Calculated properties

tetragonal Hg2Au2Cu [I4/mmm, tetragonal] by r²SCAN => formation energy 0.0 eV atom⁻¹
Ba2Ir9Al9 [P4/nmm] by r2SCAN+rVV10 => bulk modulus 73 GPa
orthorhombic Au3Y(201) surface [Pmmn, orthorhombic] by r²SCAN => vacuum work function 4.1 eV
orthorhombic Ti7Hf15RhBiO48 [Cmm2, orthorhombic] by r2SCANh => magnetic moment per atom 0.0 μB/atom
tetragonal Al17Li17As4Se8S20 [P-42m, tetragonal] by r²SCAN => crystal density 2.62 g/cc, E_hull (compound itself excluded from the hull) 37 meV per atom, cohesive energy per atom 4.00 eV atom⁻¹
cubic VAgF6 [Ia-3, cubic] by r²SCAN => mean atomic volume 13 A^3/atom
Mg6Zn5In2Sb2O18F2 [I-4] by r²SCAN => mean atomic volume 11 A^3/atom
monoclinic AlZnLiS3 [P2_1, monoclinic] by r²SCAN => crystal density 2.75 g/cc, E_hull (compound itself excluded from the hull) 5 meV per atom, cohesive energy per atom 3.89 eV atom⁻¹
triclinic Cu3Sr4Sb4S12 [P1, triclinic] by r2SCAN+rVV10 => mean atomic volume 23 A^3/atom
cubic SnPdCoMn(110) surface [F-43m, cubic], slab: large by r²SCAN => r2SCAN-calculated oxygen adsorption energy ΔE_O 0.02 eV
Sr3Mg8Rh4 [Fm-3m], (111) surface by r²SCAN => surface formation energy 0.8 J/m^2
orthorhombic Cu2SiSe3(100) surface [Imm2, orthorhombic] by r²SCAN => surface formation energy 0.2 J/m^2
2H-NbTe2 [P63/mmc] by rev-vdW-DF2 => magnetic moment per atom 0.0 μB/atom
cubic Pt2Ca2O7 [Fd-3m, cubic] by r²SCAN (remark: the crystal is unstable) => energy cost of O2 loss -0.80 eV per molecule
hexagonal Ti4HfC4As [P-6m2, hexagonal] by r²SCAN => mean atomic volume 12 A^3/atom
cubic BiSr3N [Pm-3m, cubic] by r2SCAN+rVV10 => crystal density 5.74 g/cc, E_hull (compound itself excluded from the hull) -173 meV per atom, cohesive energy per atom 3.75 eV atom⁻¹
orthorhombic Al3Pd(131) surface [Cmcm, orthorhombic] by r²SCAN => vacuum work function 4.3 eV
trigonal MgGe2S2 [P-3m1, trigonal] by r²SCAN => magnetic moment per atom 0.0 μB/atom
rhombohedral Ga18Zn3TaTi6(0001) surface [R-3, rhombohedral] by r²SCAN (remark: on (0001), with the saddle 0.17 eV below the gas) => Ea(H2(g) dissociative adsorption, r2SCAN) 0 eV
orthorhombic Pd3NiCsTe2 [Amm2, orthorhombic] by r²SCAN => mean atomic volume 25 A^3/atom
CuInSi4P4 [P1], (322) surface by r²SCAN (remark: may be polar) => surface formation energy 1.1 J/m^2
orthorhombic K3NbO5 [Pnma, orthorhombic] by r²SCAN => magnetic moment per atom 0.0 μB/atom
cubic yttrium sulfofluoride (YSF) [P2_13, cubic] by r²SCAN => crystal density 4.10 g/cc, E_hull (compound itself excluded from the hull) 28 meV per atom, cohesive energy per atom 5.96 eV atom⁻¹; vs experiment: YSF (hexagonal β, P63/mmc): density = 3.97 g/cm³ (X-ray density)
K8Zn4Ge4O15(O2) [P21] by HSE => computed band gap 4.4 eV